Within GGA-PBEsol, randomly placed W atoms on Rh sites in Rh (Fm-3m) (5.8 per 100 lattice sites) is found to have a typical W–W nearest-neighbor distance of 3.46 Å, a typical interatomic distance from tungsten to the closest rhodium atom of 2.62 Å and a typical Rh–Rh nearest-neighbor distance of 2.65 Å.